MgB4O7 (space group Ama2), (100) surface by r2SCAN+rVV10 -> surface energy σ 0.70 J/m2
Hf3Mn2GaN (space group Fd-3m), double counting: fixed, bands: r2scan, kelvin: 600 by r2SCAN+DMFT at 600 K with a fixed double counting, paramagnetic -> DMFT spectral gap in the paramagnetic state 0.0 eV, effective mass enhancement from dynamical mean-field theory 1.50, γ_DMFT per f.u. 17.5 mJ/(mol K²), largest long-lived local moment along one axis in paramagnetic DMFT 0.80 μB, maximum DMFT instantaneous local moment √⟨m_z²⟩ 2.20 μB
MoAu5P4 (space group P-1, triclinic) by r2SCAN+rVV10 -> ρ_calc 11.79 g/cc, E_hull (compound itself excluded from the hull) 63 meV atom⁻¹, cohesive energy Ec 4.08 eV atom⁻¹, DOS at the Fermi level 0.22 per eV per atom
MnTa3Nb8V4S8 (space group P4mm, tetragonal) by r2SCAN+rVV10 (remark: the magnetic order is undecided) -> magnetization M 0.00 Bohr magnetons per atom